Calculated properties

1. the reaction TaH(CH3)3Cl* + H* → Ta(CH3)3Cl* + H2* on Al-terminated Al3Ta(110): harmonic transition-state theory on RPBE//rev-vdW-DF2 (remark: the saddle is only one stage's, and another may be higher; DFT didn't follow the whole path) base-10 logarithm of the per-site forward rate constant in s⁻¹ at 200 °C and unit coverages 3.6, base-10 logarithm of the per-site forward rate constant in s⁻¹ at 300 °C and unit coverages 5.3, base-10 logarithm of the per-site forward rate constant in s⁻¹ at 400 °C and unit coverages 6.5, log10 of the reverse rate constant in s⁻¹ at 300 °C, per site at unit coverages 0.1
2. the reaction AlCl2I* → AlCl2* + I* on Al/Ir-terminated IrAl(110): harmonic transition-state theory on r2SCAN+rVV10//rev-vdW-DF2 (remark: the same calculation in rev-vdW-DF2 missed its lab check on barriers) log10(k_f/s⁻¹) at 200 °C 12.4, log10(k_f/s⁻¹) at 300 °C 12.4, log10(k_f/s⁻¹) at 400 °C 12.4, log10 of the reverse rate constant in s⁻¹ at 300 °C, per site at unit coverages 10.0, log₁₀ of the surface reaction probability per collision from the gas phase at 300 °C 0.0
3. dissociation step *CH2CCCH → *CH2CC + *CH on the (211) facet of Rh: harmonic transition-state theory on rev-vdW-DF2 (remark: this method missed its lab check on barriers) log10(k_f/s⁻¹) at 200 °C 1.2, log10(k_f/s⁻¹) at 300 °C 3.3, log10(k_f/s⁻¹) at 400 °C 4.8, log10 of the reverse rate constant in s⁻¹ at 300 °C, per site at unit coverages -2.1
4. dissociation of adsorbed C2H2 into 2 adsorbed CH on the Si-terminated NbSi2(10-12) surface: harmonic transition-state theory on RPBE//rev-vdW-DF2 log10(k_f/s⁻¹) at 200 °C 4.0, log10(k_f/s⁻¹) at 300 °C 5.6, log10(k_f/s⁻¹) at 400 °C 6.8, log10 of the reverse rate constant in s⁻¹ at 300 °C, per site at unit coverages 3.3, log₁₀ of the surface reaction probability per collision from the gas phase at 300 °C 0.0